Formula & Space group & Case & Functional & Remark & Result & expt. \\
\hline
Cd2SSe & R-3m & - & PBEsol & - & volume 20.9 Å³/atom & - \\
AgCuPt & P3m1, No. 156 & - & optB88-vdW & - & formation energy -0.03 eV/atom & - \\
spinel-type Fe2AlO4 & - & -0.75% biaxial strain in the (111) plane & PBEsol & - & computed band gap 0.00 eV & - \\
RbYCr2O6 & P4/mmm, No. 123 & spins alternating (100) planes & PBE & - & largest spin moment on one atom 1.526 μB; energy relative to the ferromagnetic start -37.06 meV per Cr atom & - \\
Ti4Co5Ni & P4/mmm & - & r2SCAN+rVV10 & doubtful: it includes the strain energy of another functional's geometry & formation energy -0.31 eV/atom & - \\
ordered TlGeCl1.5Br1.5 & P-4m2, No. 115 & - & PBEsol & - & computed band gap 0.21 eV & - \\
ZrPtS4 & P2/m, No. 10 & +3% uniaxial strain along [001], other dimensions held & PBE+D3(BJ) & - & mean distance to the nearest neighbour 2.455 Å; shortest distance from S to its first shell of neighbours 2.423 Å; longest distance from S to its first shell of neighbours 2.569 Å & - \\
ordered In1.5Al0.5O3 & R3, No. 146 & - & PBE & - & volume 11.9 Å³/atom & - \\
C15 ZrV2 & Fd-3m, No. 227 & - & PBE & - & density of states within about 0.2 eV of the Fermi level 2.109 states/eV per atom & - \\
ordered Al0.5In0.5N & Cm, No. 8 & -0.75% biaxial strain in the (001) plane & LDA & - & electron effective mass 0.17 m_e & - \\
ScPb2TaO6 & Pmm2 & -1% biaxial strain in the (001) plane & PBEsol & - & electron effective mass 0.32 m_e & - \\
4H-silicon carbide & - & -2.4% biaxial strain in the (0001) plane & PBEsol & - & lattice constant a 3.008 Å; lattice constant c 10.13 Å; density 3.355 g/cm³; mean distance to the nearest neighbour 1.853 Å; shortest distance from Si to its first shell of neighbours 1.853 Å; longest distance from Si to its first shell of neighbours 1.888 Å & unstrained SiC (4H, P63mc): a = 3.073, c = 10.115 Å, density 3.16 g/cm³ \\
Li2YBiS4 & C2/m & - & revPBE & - & transverse speed of sound in a polycrystal 2.490 km/s; elastic Debye temperature 293.9 K & - \\
ordered Cd0.25Zn0.75S0.75Se0.25 & Pm, No. 6 & - & Stillinger-Weber (force field) & - & volume 21.9 Å³/atom & - \\
Ti2AuCuSi4 & P-4m2, No. 115 & - & PET-MAD-S 1.6 (machine-learned potential) & without LO-TO splitting & highest zone-center phonon 341 cm-1 & - \\
GeSiCSn & Pmm2, No. 25 & - & PBE & - & volume 18.6 Å³/atom & - \\